DFT results

| formula | space group | case | theory | remark | result |
|---|---|---|---|---|---|
| perovskite yttrium orthoscandate | - | Mn atom occupying a Sc lattice site (Mn(Sc)) | r2SCAN with HSE06 band edges | further charges may be stable | transition level above valence band (+1/0) 2.83 eV; transition level below conduction band (+1/0) 3.50 eV; transition level above valence band (0/-1) 3.41 eV; transition level below conduction band (0/-1) 2.92 eV |
| fluorite calcium difluoride | - | vacant F site (Va(F)) | HSE06 | - | transition level above valence band (+1/0) 7.66 eV; transition level below conduction band (+1/0) 1.79 eV; transition level above valence band (0/-1) 8.55 eV; transition level below conduction band (0/-1) 0.90 eV |
| monoclinic lithium boronitride | - | H interstitial (H(i)), at the chemical potential limit most favorable to the defect | r2SCAN with HSE06 band edges | - | formation energy with Fermi level in mid gap 1.65 eV |
| N1 Ta3 Zn1 (010) surface | Cmcm, orthorhombic | top layer Zn, then 2 Ta | r2SCAN | - | outer atoms move out from slab middle (Zn) 0.18 Å |